First-principles data

clean (001) surface of silicon with 2×1 periodicity, reaction Si2H6(g) → Si2H5* + H* (dissociative adsorption; Si2H5 goes to the Ge atom and H to the Si atom) at neighbouring atoms of two dimers in one row (bare Si and bare Ge), 2.36 nm² cell / rev-vdW-DF2//r2SCAN+rVV10 (remark: not checked against measurements) / adsorption energy before reaction, E(adsorbed) − E(separated): -0.58 eV
mono-H-terminated Si(100)-(2×1) (one H bonded to each dimer atom), etch step (*Ge)(*Si)(*SiH)SiF + HF(g) → (*Si)(*SiH)SiF2 + *GeH (HF breaking the Si-Ge back bond; Ge in place of one of the site's Si neighbours), 1.18 nm² cell / ωB97M-V//r2SCAN+rVV10 (remark: not checked against measurements) / E<sub>ads</sub> of the reactant prior to reaction (more negative = stronger binding): -0.37 eV / reaction energy ΔE<sub>r</sub> from the isolated reactants to the product: -0.70 eV
α-cristobalite SiO<sub>2</sub>(101) terminated by 4.9 non-geminal single silanol groups per nm², reaction O-TaCl4* + SiH4 → O-TaHCl3* + SiH3Cl (ligand swap with a co-reactant; following O-H* + TaCl5 → O-TaCl4* + HCl; the grafted Ta is bonded to one O and one OH of the surface), 1.63 nm² cell / r2SCAN+rVV10 (remark: not checked against measurements) / adsorption energy before reaction, E(adsorbed) − E(separated): -0.27 eV / energy of the separated products relative to the separated reactants: 0.65 eV / reaction energy from separated reactants to separated products, best site found: 0.50 eV / reaction energy from separated reactants to adsorbed products, before desorption: 0.29 eV / desorption energy E<sub>des</sub> (gaseous product): 0.36 eV
clean InN(10-10) surface, reaction In(CH3)3(g) → In(CH3)2* + CH3* (dissociative adsorption; In(CH3)2 goes to the N atom and CH3 to the In atom) at two bonded surface atoms (bare In and bare N), 1.61 nm² cell / r2SCAN+rVV10 (remark: not checked against measurements) / adsorption energy before reaction, E(adsorbed) − E(separated): -2.04 eV / overall reaction energy, from the separated reactants to the product: -2.60 eV
hydroxylated monoclinic HfO<sub>2</sub>(-111) with 2.3 terminal and 2.3 bridging OH/nm², reaction (O)2Hf(C5H5)(NMe2)* + H2O → (O)2Hf(C5H5)(OH)* + HNMe2 (co-reactant's ligand exchange; following O-H* + HfCp(NMe2)3 → O-Hf(C5H5)(NMe2)2* + HNMe2 and then O-H* + O-Hf(C5H5)(NMe2)2* → (O)2Hf(C5H5)(NMe2)* + HNMe2; the grafted Hf is bonded to three O of the surface), 1.31 nm² cell / rev-vdW-DF2//r2SCAN+rVV10 (remark: not checked against measurements) / adsorption energy before reaction, E(adsorbed) − E(separated): -1.13 eV / energy of the separated products relative to the separated reactants: -0.61 eV / reaction energy from separated reactants to separated products, best site found: -0.70 eV / reaction energy from separated reactants to adsorbed products, before desorption: -1.69 eV / desorption energy E<sub>des</sub> (gaseous product): 1.07 eV
hydroxylated monoclinic ZrO2(-111), with 4.5 bridging OH per nm², reaction O-H* + Zr(NMe2)4 → O-Zr(NMe2)3* + HNMe2 (first ligand exchange), 1.33 nm² cell / HSE06-D3(BJ)//r2SCAN+rVV10 (remark: not checked against measurements) / adsorption energy before reaction, E(adsorbed) − E(separated): -3.25 eV / energy of the separated products relative to the separated reactants: -3.03 eV / reaction energy from separated reactants to separated products, best site found: -3.55 eV / reaction energy from separated reactants to adsorbed products, before desorption: -3.67 eV / desorption energy E<sub>des</sub> (gaseous product): 0.64 eV
beta-ZrF<sub>4</sub> (100), ligand transfer F* + HCl → Cl* + HF, which hands Cl to a top Zr atom (originally bonded to 6 F), 1.54 nm² cell / RPBE//r2SCAN+rVV10 (remark: not checked against measurements) / E<sub>ads</sub> of the reactant prior to reaction (more negative = stronger binding): 0.20 eV / ΔE (separated reactants → separated products): 0.39 eV / reaction energy from the separated reactants to the adsorbed products, before desorption: 0.45 eV / desorption energy of the product molecule: -0.06 eV
clean Ge(001)-(2×1) surface, ε<sub>xx</sub> = ε<sub>yy</sub> = +1.5%, reaction SiH2Cl2(g) → SiHCl2* + H* (dissociative adsorption) at the two atoms of one dimer (bare Ge and bare Ge), 2.64 nm² cell / RPBE//r2SCAN+rVV10 (remark: not checked against measurements) / adsorption energy before reaction, E(adsorbed) − E(separated): 0.39 eV / overall reaction energy, from the separated reactants to the product: -0.83 eV
amorphous InGaZnO<sub>4</sub> with 6.9 OH/nm², reaction O-H* + Si(OEt)4 → O-Si(OEt)3* + EtOH (first ligand exchange), 1.16 nm² cell / rev-vdW-DF2//r2SCAN+rVV10 (remark: not checked against measurements; a more strongly bound state lies off this path; one patch of a glass that a learned potential made) / adsorption energy before reaction, E(adsorbed) − E(separated): -1.12 eV
NH<sub>2</sub>/H-terminated GaN(10-10), with one NH<sub>2</sub> per surface Ga and one H per surface N, reaction N-H* + GaMe3 → N-GaMe2* + CH4 (first ligand exchange), 0.99 nm² cell / ωB97M-V//r2SCAN+rVV10 (remark: not checked against measurements) / adsorption energy before reaction, E(adsorbed) − E(separated): -1.17 eV / energy of the separated products relative to the separated reactants: -1.30 eV / reaction energy from separated reactants to separated products, best site found: -1.77 eV / reaction energy from separated reactants to adsorbed products, before desorption: -1.51 eV / desorption energy E<sub>des</sub> (gaseous product): 0.21 eV
fluorinated wz-ZnO(10-10), 11.9 F nm⁻², ligand transfer F* + SiCl4 → Cl* + SiFCl3, which hands Cl to a top Zn atom (originally bonded to 4 F and 1 O), 1.34 nm² cell / r2SCAN+rVV10 (remark: not checked against measurements; the surface is metastable, as it has a lower form) / E<sub>ads</sub> of the reactant prior to reaction (more negative = stronger binding): -0.54 eV / ΔE (separated reactants → separated products): -1.08 eV / reaction energy from the separated reactants to the adsorbed products, before desorption: -1.54 eV / desorption energy of the product molecule: 0.46 eV
chlorine-passivated silicon (001) 2×1 surface with one buried C atom just under the reaction site, reaction H2(g) + Cl* → H* + HCl(g) (exchange with a surface group; the two bonds swap partners) at a surface Si atom, 2.36 nm² cell / ωB97M-V//r2SCAN+rVV10 with a CCSD(T) cluster correction (remark: not checked against measurements) / adsorption energy before reaction, E(adsorbed) − E(separated): -0.04 eV / energy of the separated products relative to the separated reactants: 0.67 eV / reaction energy from separated reactants to adsorbed products, before desorption: 0.52 eV / desorption energy E<sub>des</sub> (gaseous product): 0.15 eV
bare hexagonal La2O3(0001), reaction SiMe3(NMe2) → SiMe3* + NMe2* (dissociative adsorption), 1.20 nm² cell / ωB97M-V//r2SCAN+rVV10 (remark: not checked against measurements) / adsorption energy before reaction, E(adsorbed) − E(separated): -1.00 eV / overall reaction energy, from the separated reactants to the product: -1.14 eV / reaction energy ΔE, separated reactants → product, at the most favorable site found: -1.19 eV
bare α-MoO3(010), ligand transfer O* + Hhfac → O-H* + hfac*, which hands hfac to a top Mo atom (originally bonded to 6 O), 1.29 nm² cell / RPBE//r2SCAN+rVV10 (remark: not checked against measurements; the slab may be too thin) / E<sub>ads</sub> of the reactant prior to reaction (more negative = stronger binding): 0.26 eV
amorphous Si3N4 with 4.3 NH2 and 4.3 NH per nm², etch step (*N)3Si(NH2) + H2O(g) → (*N)2Si(NH2)(OH) + *NH (H2O breaking the Si-N back bond), at the Si that starts bonded to N at 1.72, N at 1.75, N at 1.77 and N at 1.77 Å, whose 1.77 Å bond breaks, 1.16 nm² cell / HSE06-D3(BJ)//r2SCAN+rVV10 (remark: not checked against measurements; one patch of a glass that a learned potential made; one site of one small amorphous model; the surface is metastable, as it has a lower form) / E<sub>ads</sub> = E(surface + reactant) − E(surface) − E(reactant): -0.68 eV / ΔE<sub>rxn</sub> (separated reactants → product, best site found): -0.65 eV
GaAs(110), with one OH on each top Ga and one H on each top As, etch step *AsH + HF(g) → F (on 1 Ga) + *AsH-H (HF splitting its H-F bond), 1.35 nm² cell / RPBE//r2SCAN+rVV10 (remark: not checked against measurements; the surface is metastable, as it has a lower form) / E<sub>ads</sub> of the reactant prior to reaction (more negative = stronger binding): -0.51 eV / reaction energy ΔE<sub>r</sub> from the isolated reactants to the product: 0.68 eV